Computed values

compound & symmetry & system & method & remark & result \\
\hline
Hf4FeCu3 & Pmmm & - & LDA+SOC & - & density of states within about 0.2 eV of the Fermi level 0.945 states/eV per atom \\
Ga6AlInAs7Sb & Cm & -0.5% uniaxial strain along [001] & LAK & - & hole mass (harmonic mean over directions) 0.190 m_e \\
Pd2CuSn & P4/mmm & pressurized to 6 GPa & optB88-vdW & - & volume 16 Å³ per atom \\
Sr2SnGeO6 & C2/m & - & r2SCAN-L & - & theoretical band gap 1.6 eV \\
LaIrPdSb2 & P4/nmm & -3% uniaxial strain along [001] & DFT (r2SCAN) & - & density of states within about 0.2 eV of the Fermi level 0.404 states/eV per atom; energy relative to the unstrained cell 6.159 meV/atom; uniaxial stress, positive in tension -2.549 GPa \\
TiMnFePt & Pmmm & - & DFT (LDA) & - & net moment 1.0 μB per atom \\
TlSiP & R3m & - & BLYP & - & volume 27 Å³ per atom \\
Mg3WPd12 & P4/mmm & - & DFT-PBEsol & - & volume 15 Å³ per atom \\
Al4ZrHfO10 & Amm2 & - & hybrid DFT (HSE06) & - & theoretical band gap 6.6 eV \\
MoNi2Cu & I4/mmm & on the lattice of MoPd2Cu & DFT-PBEsol & - & density of states within about 0.2 eV of the Fermi level 1.305 states/eV per atom; mean Fermi velocity 1.685 10⁵ m/s; largest spin moment on one atom 0.000 μB \\
BaZnO2 & P3121 & biaxial ε∥ = -2.4%, (10-10) plane & DFT (r2SCAN) & - & theoretical smallest direct gap 2.920 eV \\
Y2CuZn4Ga3 & P-4m2 & -1% biaxial strain in the (100) plane & DFT-PBEsol & doubtful & density of states within about 0.2 eV of the Fermi level 0.333 states/eV per atom \\
Zr3TaGa2 & P-3m1 & on the lattice of Zr3TaSn2 & SG4 & - & density of states within about 0.2 eV of the Fermi level 0.912 states/eV per atom \\
SnGe8C7 & P3m1 & - & DFT (r2SCAN) & - & theoretical band gap 0.0 eV \\
Co3Pd2 & P4/mmm & lattice parameters set to Co3Ni2 values & DFT-PBEsol & - & density of states within about 0.2 eV of the Fermi level 0.930 states/eV per atom; spin polarisation near the Fermi level -60.30 %; shear modulus (Hill average) 178.6 GPa; Young's modulus (Hill average) 473.9 GPa; elastic constant C11 832.4 GPa; elastic constant C12 223.4 GPa \\
PtPdPb4 & P4/mmm & - & SCAN & - & density of states within about 0.2 eV of the Fermi level 0.496 states/eV per atom \\